Formula & Method & Remark & n-SBH [eV] & p-SBH [eV] \\
\hline
Fm-3m Au(111) on P2/c ScTaO4(010) & r²SCAN+rVV10 with HSE06 band edges & this method failed a lab check: a barrier's change between two metals on one substrate & 2.32 & 3.47 \\